Calculated properties

crystal  case  theory  remark  result
a-In-Zn-O (cation ratio In:Zn = 2:1)  In atom (neighbours O at 2.05, 2.13, 2.18, 2.19 and 2.19 Å; nearest metal In at 3.03 Å; 2.13 Å from the defect) at an O vacancy (charge +1; the missing O was bonded to 3 In; nearest metals In at 2.0 Å, In at 2.1 Å, In at 2.9 Å, In at 3.2 Å and In at 3.7 Å)  r²SCAN  a learned potential made the glass; it may ionize in a larger cell; this form is never the stable one in HSE06  integrated s spin density within the atom's PAW sphere 0.012 electrons; α minus β p-electron population in the atom's PAW sphere 0.004 electrons; d-projected spin population within the atomic PAW sphere 0.002 electrons
a-Ga-Zn-O (cation ratio Ga:Zn = 1:2)  Zn atom (neighbours O at 1.87, 1.94 and 1.95 Å; nearest metal Ga at 2.74 Å; 2.77 Å from the defect) at interstitial H (charge 0; as a hydroxyl; nearest metals Ga at 2.4 Å, Zn at 2.5 Å, Ga at 2.6 Å, Zn at 2.7 Å and Zn at 2.8 Å)  HSE06 on r²SCAN geometries  a learned potential made the glass; this form is never the stable one in HSE06  integrated s spin density within the atom's PAW sphere 0.019 electrons; α minus β p-electron population in the atom's PAW sphere 0.030 electrons; d-projected spin population within the atomic PAW sphere 0.018 electrons
a-InGaZnO4 obtained at a quenching rate of 3 K ps⁻¹  O atom (neighbours Zn at 1.94 Å (which has 4 O), Zn at 2.05 Å (4 O), In at 2.19 Å (6 O), Zn at 2.22 Å (5 O); 2.35 Å from the defect) at interstitial H (charge 0; as H on metal; nearest metals Zn at 1.8 Å, Zn at 2.1 Å, In at 2.6 Å, Zn at 2.8 Å and In at 3.1 Å)  LAK on r²SCAN geometries  a learned potential made the glass; the structure isn't a minimum in HSE06; this form is never the stable one in HSE06  integrated s spin density within the atom's PAW sphere 0.003 electrons; α minus β p-electron population in the atom's PAW sphere 0.102 electrons
amorphous indium gallium zinc oxide with an atomic ratio of In:Ga:Zn = 2:1:3  O atom (neighbours Zn at 2.00 Å (which has 4 O), In at 2.07 Å (5 O), In at 2.18 Å (6 O), In at 2.20 Å (4 O); 2.6 Å from the defect) at an O vacancy (charge +1; the missing O was bonded to 2 In and 2 Zn; nearest metals Zn at 2.0 Å, In at 2.1 Å, In at 2.4 Å, Zn at 2.8 Å and In at 3.4 Å)  HSE06 on r²SCAN geometries  a learned potential made the glass; it may ionize in a larger cell; this form is never the stable one in HSE06  integrated s spin density within the atom's PAW sphere 0.008 electrons; α minus β p-electron population in the atom's PAW sphere 0.046 electrons
a-In-Ga-O (cation ratio In:Ga = 1:1)  In atom (neighbours O at 2.07, 2.14, 2.19, 2.23, 2.25 and 2.51 Å; nearest metal Ga at 2.98 Å; 4.07 Å from the defect) at an O vacancy (charge +1; the missing O was bonded to 1 In and 2 Ga; nearest metals Ga at 1.7 Å, Ga at 2.0 Å, In at 2.3 Å, In at 3.5 Å and In at 3.5 Å)  LAK on r²SCAN geometries  a learned potential made the glass; this form is never the stable one in HSE06  integrated s spin density within the atom's PAW sphere 0.004 electrons; α minus β p-electron population in the atom's PAW sphere 0.002 electrons; d-projected spin population within the atomic PAW sphere 0.001 electrons
a-Ga-Zn-O (cation ratio Ga:Zn = 2:1)  Ga atom (neighbours O at 1.81, 1.83 and 1.90 Å; nearest metal Ga at 3.06 Å; 2.05 Å from the defect) with the most spin in its sphere at an O vacancy holding one H (charge 0; as H on metal; the missing O was bonded to 3 Ga; nearest metals Ga at 1.6 Å, Ga at 2.1 Å, Ga at 2.1 Å, Zn at 3.4 Å and Ga at 3.5 Å)  HSE06 on r²SCAN geometries  a learned potential made the glass; this form is never the stable one in HSE06  integrated s spin density within the atom's PAW sphere 0.056 electrons; α minus β p-electron population in the atom's PAW sphere 0.076 electrons; d-projected spin population within the atomic PAW sphere 0.013 electrons
amorphous In-Ga-Zn oxide (In:Ga:Zn = 5:1:6)  O atom (neighbours In at 2.05 Å (which has 3 O), In at 2.08 Å (5 O), In at 2.22 Å (6 O); 3.63 Å from the defect) at an O vacancy (charge +1; the missing O was bonded to 2 In and 2 Zn; nearest metals In at 2.0 Å, Zn at 2.1 Å, In at 2.2 Å, Zn at 2.6 Å and Ga at 3.6 Å)  LAK on r²SCAN geometries  a learned potential made the glass; this form is never the stable one in HSE06  integrated s spin density within the atom's PAW sphere 0.004 electrons; α minus β p-electron population in the atom's PAW sphere 0.066 electrons
amorphous Ga2O3 (a-Ga2O3)  H atom (neighbours Ga at 1.65 Å (which has 5 O), Ga at 1.81 Å (3 O); nearest O at 2.45 and 2.54 Å) at an O vacancy holding one H (charge 0; as H on metal; the missing O was bonded to 3 Ga; nearest metals Ga at 1.7 Å, Ga at 1.8 Å, Ga at 1.9 Å, Ga at 3.3 Å and Ga at 3.3 Å)  r²SCAN  a learned potential made the glass; this form is never the stable one in HSE06  integrated s spin density within the atom's PAW sphere 0.026 electrons
a-In-Zn-O (cation ratio In:Zn = 1:3)  O atom (neighbours Zn at 1.99 Å (which has 4 O), Zn at 2.06 Å (5 O), In at 2.12 Å (5 O), In at 2.18 Å (4 O); 3.13 Å from the defect) at an O vacancy (charge +1; the missing O was bonded to 1 In and 3 Zn; nearest metals In at 1.9 Å, Zn at 2.2 Å, Zn at 2.5 Å, Zn at 2.5 Å and In at 3.3 Å)  LAK on r²SCAN geometries  a learned potential made the glass; it may ionize in a larger cell; this form is never the stable one in HSE06  integrated s spin density within the atom's PAW sphere 0.009 electrons; α minus β p-electron population in the atom's PAW sphere 0.048 electrons
amorphous In-Ga-Zn oxide (In:Ga:Zn = 2:1:1)  O atom (neighbours Ga at 1.83 Å (which has 4 O), Zn at 1.92 Å (3 O), Zn at 1.97 Å (3 O); 3.11 Å from the defect) at an O vacancy (charge +1; the missing O was bonded to 3 In and 1 Zn; nearest metals Zn at 1.9 Å, In at 2.0 Å, In at 2.4 Å, In at 2.7 Å and Zn at 3.5 Å)  HSE06 on r²SCAN geometries  a learned potential made the glass; this form is never the stable one in HSE06  integrated s spin density within the atom's PAW sphere 0.005 electrons; α minus β p-electron population in the atom's PAW sphere 0.045 electrons
amorphous indium gallium zinc oxide with an atomic ratio of In:Ga:Zn = 3:2:1  O atom (neighbours Ga at 1.88 Å (which has 4 O), In at 2.30 Å (6 O), In at 2.36 Å (6 O), In at 2.54 Å (6 O); H at 2.13 Å; 2.13 Å from the defect) at interstitial H (charge 0; as H on metal; nearest metals Ga at 1.9 Å, In at 2.4 Å, In at 2.5 Å, In at 2.6 Å and Ga at 2.9 Å)  HSE06 on r²SCAN geometries  a learned potential made the glass; this form is never the stable one in HSE06  integrated s spin density within the atom's PAW sphere 0.005 electrons; α minus β p-electron population in the atom's PAW sphere 0.161 electrons
amorphous In-Ga oxide (In:Ga = 1:2)  O atom (neighbours Ga at 1.83 Å (which has 4 O), Ga at 1.89 Å (3 O), Ga at 1.92 Å (5 O); 3.07 Å from the defect) at an O vacancy (charge +1; the missing O was bonded to 1 In and 3 Ga; nearest metals Ga at 1.8 Å, Ga at 1.8 Å, Ga at 2.3 Å, In at 2.8 Å and Ga at 3.1 Å)  HSE06 on r²SCAN geometries  a learned potential made the glass; this form is never the stable one in HSE06  integrated s spin density within the atom's PAW sphere 0.005 electrons; α minus β p-electron population in the atom's PAW sphere 0.042 electrons
amorphous indium gallium zinc oxide with an atomic ratio of In:Ga:Zn = 1:1:4  O atom (neighbours Zn at 1.99 Å (which has 3 O), In at 2.16 Å (5 O), Zn at 2.16 Å (4 O), In at 2.39 Å (6 O); 2.31 Å from the defect) at an O vacancy holding two H (charge +1; as two H on metals; the missing O was bonded to 2 In and 2 Zn; nearest metals Zn at 2.0 Å, In at 2.0 Å, Zn at 2.2 Å, In at 2.9 Å and Ga at 3.0 Å)  r²SCAN  a learned potential made the glass; the structure isn't a minimum in HSE06; this form is never the stable one in HSE06  integrated s spin density within the atom's PAW sphere 0.007 electrons; α minus β p-electron population in the atom's PAW sphere 0.152 electrons
a-Ga-Zn-O (cation ratio Ga:Zn = 1:1)  Zn atom (neighbours O at 1.91, 1.96, 2.06 and 2.07 Å; nearest metal Zn at 2.64 Å; 4.39 Å from the defect) at an O vacancy holding one H (charge 0; as H on metal; the missing O was bonded to 2 Ga and 2 Zn; nearest metals Ga at 1.6 Å, Ga at 1.7 Å, Zn at 2.1 Å, Zn at 2.4 Å and Zn at 2.9 Å)  HSE06 on r²SCAN geometries  a learned potential made the glass; this form is never the stable one in HSE06  integrated s spin density within the atom's PAW sphere 0.006 electrons; α minus β p-electron population in the atom's PAW sphere 0.004 electrons; d-projected spin population within the atomic PAW sphere 0.000 electrons
amorphous indium gallium zinc oxide with an atomic ratio of In:Ga:Zn = 1:1:2  In atom (neighbours O at 2.09, 2.10, 2.13, 2.25, 2.33 and 2.56 Å; nearest metal Zn at 3.21 Å; 3.46 Å from the defect) at interstitial H (charge 0; as H on metal; nearest metals Zn at 1.6 Å, Zn at 2.1 Å, Zn at 2.8 Å, Zn at 3.2 Å and In at 3.3 Å)  LAK on r²SCAN geometries  a learned potential made the glass; the structure isn't a minimum in HSE06; this form is never the stable one in HSE06  integrated s spin density within the atom's PAW sphere -0.001 electrons; α minus β p-electron population in the atom's PAW sphere -0.001 electrons; d-projected spin population within the atomic PAW sphere 0.000 electrons
amorphous indium gallium zinc oxide with an atomic ratio of In:Ga:Zn = 10:1:1  In atom (neighbours O at 2.12, 2.13, 2.15, 2.19 and 2.37 Å; nearest metal In at 3.38 Å; 2.23 Å from the defect) at an O vacancy (charge +1; the missing O was bonded to 3 In; nearest metals In at 1.7 Å, In at 2.2 Å, In at 2.3 Å, In at 3.2 Å and In at 3.6 Å)  r²SCAN  a learned potential made the glass; this form is never the stable one in HSE06  integrated s spin density within the atom's PAW sphere 0.007 electrons; α minus β p-electron population in the atom's PAW sphere 0.010 electrons; d-projected spin population within the atomic PAW sphere 0.008 electrons